{"compound": "barium yttrium oxide", "space_group": "Fd-3m", "method": "DFT-PBEsol", "electron band mass [m0]": 0.45}
{"compound": "RhCo3As4P4", "space_group": "P1", "method": "WC", "remark": "doubtful", "electron band mass [m0]": 0.56}
{"compound": "Sn2GeBr6", "space_group": "P-31m", "method": "r2SCAN+rVV10", "electron band mass [m0]": 0.38}
{"compound": "VNbLi2Se4", "space_group": "P-6m2", "method": "DFT-r2SCAN", "electron band mass [m0]": 0.95}
{"compound": "BeZnGe2N4", "space_group": "Ama2", "method": "DFT-HSE06", "electron band mass [m0]": 0.25}
{"compound": "HfTeSe4", "space_group": "P2/m", "system": "sheet, 4 layers", "method": "DFT (LDA)", "electron band mass [m0]": 0.15}
{"compound": "Hg2CdSnSe4", "space_group": "I-42m", "method": "DFT-r2SCAN", "remark": "doubtful: the gap is so narrow that the bands may be inverted", "electron band mass [m0]": 0.24}
{"compound": "BiTe2", "space_group": "C2/m", "system": "2D slab, 1L nanosheet", "method": "PBEsol+D3(BJ)", "electron band mass [m0]": 0.19}
{"compound": "Ba3SrO8", "space_group": "Fmmm", "method": "DFT-r2SCAN", "remark": "doubtful", "electron band mass [m0]": 0.75}
{"compound": "ZnMgLi2N2", "space_group": "R3m", "method": "r2SCAN+D4", "electron band mass [m0]": 0.22}
{"compound": "Cs4CuAg3O4", "space_group": "Fmm2", "method": "DFT (LDA)", "electron band mass [m0]": 0.39}
{"compound": "ZnHgBeTe3", "space_group": "Imm2", "method": "MS1", "electron band mass [m0]": 0.09}
{"compound": "SnSr2I6", "space_group": "C2/m", "method": "rVV10", "remark": "doubtful", "electron band mass [m0]": 0.69}
{"compound": "InGa2S2Se", "space_group": "Cm", "method": "rev-vdW-DF2", "electron band mass [m0]": 0.25}
{"compound": "silver tetrachloroaurate", "space_group": "C2/c", "system": "2D slab, number of layers: 2", "method": "rVV10", "electron band mass [m0]": 1.87}
{"compound": "Ge6SnSe8", "space_group": "R-3", "system": "2D slab, number of layers: 2", "method": "DFT-r2SCAN", "electron band mass [m0]": 0.48}